Calculated properties

compound & space group & method & result \\
\hline
ScRuPdIn & F$\bar{4}$3m & r²SCAN & Ru–In nearest-neighbor distance 2.79 Å; Sc–Pd nearest-neighbor distance 2.79 Å; Sc–Ru nearest-neighbor distance 2.79 Å \\
Ca$_{3}$Co$_{2}$Si$_{4}$O$_{14}$ & C2/c & r2SCAN+U & Si–O nearest-neighbor distance 1.60 Å; Co–O nearest-neighbor distance 1.85 Å; Ca–O nearest-neighbor distance 2.29 Å \\
Mg$_{3}$Al & I4/mmm & r²SCAN & Mg–Al nearest-neighbor distance 3.08 Å; closest Mg–Mg contact distance 3.08 Å \\
Ca$_{4}$Ni$_{13}$C$_{4}$ & Cmmm & r²SCAN & closest C–C contact distance 1.34 Å; Ni–C nearest-neighbor distance 1.87 Å; closest Ni–Ni contact distance 2.39 Å; Ca–C nearest-neighbor distance 2.69 Å; Ca–Ni nearest-neighbor distance 2.70 Å \\
LaSiBr & P$\bar{3}$m1 & r2SCAN+rVV10 & closest Si–Si contact distance 2.40 Å; La–Br nearest-neighbor distance 3.08 Å \\
Y$_{5}$ZrSb$_{6}$ & C2/m & r2SCAN+rVV10 & Zr–Sb nearest-neighbor distance 2.98 Å; Y–Sb nearest-neighbor distance 3.06 Å \\
BaMgCdBr$_{6}$ & P$\bar{3}$1c & r2SCAN+rVV10 & Mg–Br nearest-neighbor distance 2.68 Å; Cd–Br nearest-neighbor distance 2.77 Å; Ba–Br nearest-neighbor distance 3.21 Å \\
TlGeSbSe$_{3}$ & P2$_{1}$/m & r2SCAN+rVV10 & Ge–Se nearest-neighbor distance 2.53 Å; Sb–Se nearest-neighbor distance 2.80 Å; Tl–Se nearest-neighbor distance 3.17 Å \\
ordered Rb$_{0.5}$Na$_{0.5}$GaBr$_{4}$ & R$\bar{3}$ & r2SCAN+rVV10 & Ga–Br nearest-neighbor distance 2.33 Å; Na–Br nearest-neighbor distance 2.95 Å; Rb–Br nearest-neighbor distance 3.74 Å \\
Li$_{2}$ScGaCl$_{6}$ & R3 & r²SCAN & Li–Cl nearest-neighbor distance 2.49 Å; Sc–Cl nearest-neighbor distance 2.50 Å; Ga–Cl nearest-neighbor distance 2.84 Å \\
MnPt$_{15}$Cu$_{4}$ & P4/mmm & r²SCAN & Pt–Cu nearest-neighbor distance 2.73 Å; closest Pt–Pt contact distance 2.73 Å; Mn–Pt nearest-neighbor distance 2.74 Å \\
K2YNpO6 & Fm-3m & r²SCAN & Np–O nearest-neighbor distance 2.01 Å; Y–O nearest-neighbor distance 2.25 Å; K–O nearest-neighbor distance 3.01 Å \\
PtO(PO4) & C2/c & r²SCAN & P–O nearest-neighbor distance 1.53 Å; Pt–O nearest-neighbor distance 1.92 Å \\
Rb2NaCu2Cl6 & C2/m & r2SCAN+rVV10 & Cu–Cl nearest-neighbor distance 2.18 Å; Na–Cl nearest-neighbor distance 2.73 Å; Rb–Cl nearest-neighbor distance 3.27 Å \\
SrCa2LaPt & P4/mmm & r²SCAN & La–Pt nearest-neighbor distance 2.81 Å; Ca–Pt nearest-neighbor distance 2.92 Å; Sr–Ca nearest-neighbor distance 4.05 Å \\
V$_{2}$(HPO$_{4}$)$_{3}$(PO$_{4}$) & P1 & r2SCAN+U & H–O nearest-neighbor distance 0.99 Å; P–O nearest-neighbor distance 1.48 Å; V–O nearest-neighbor distance 1.83 Å \\
Li2CdSn & Fm-3m & r²SCAN & Li–Cd nearest-neighbor distance 2.89 Å; Li–Sn nearest-neighbor distance 2.89 Å \\
Sr$_{3}$SbAs & Pmmn & r2SCAN+rVV10 & Sr–As nearest-neighbor distance 3.14 Å; Sr–Sb nearest-neighbor distance 3.20 Å \\
C$_{10}$H$_{24}$N$_{2}$O$_{4}$ & C2/m & r2SCAN+rVV10 & H–N nearest-neighbor distance 1.04 Å; C–H nearest-neighbor distance 1.09 Å; C–O nearest-neighbor distance 1.25 Å; C–N nearest-neighbor distance 1.50 Å \\
CuZnPdO$_{4}$ & Imma & r²SCAN & Cu–O nearest-neighbor distance 1.96 Å; Zn–O nearest-neighbor distance 1.97 Å; Pd–O nearest-neighbor distance 2.01 Å \\
Zn4MnS5 & Cm & r²SCAN & Zn–S nearest-neighbor distance 2.33 Å; Mn–S nearest-neighbor distance 2.39 Å \\
Y$_{2}$RhPt$_{3}$Si$_{4}$ & P$\bar{4}$m2 & r²SCAN & Pt–Si nearest-neighbor distance 2.40 Å; Rh–Si nearest-neighbor distance 2.45 Å; Y–Si nearest-neighbor distance 3.13 Å \\
low-temperature orthorhombic La$_{2}$CuO$_{4}$ & - & r²SCAN & Cu–O nearest-neighbor distance 1.91 Å; La–O nearest-neighbor distance 2.33 Å \\
CaInBi & Cmcm & r2SCAN+rVV10 & closest In–In contact distance 2.81 Å; In–Bi nearest-neighbor distance 2.99 Å; Ca–Bi nearest-neighbor distance 3.23 Å \\